Formula & Space group & System & Functional & Volume per atom [Å3/atom] \\
\hline
As$_{4}$LaSc$_{3}$Se$_{4}$ & Pm, monoclinic & +2.25% (010) biaxial strain & r²SCAN & 22.1 \\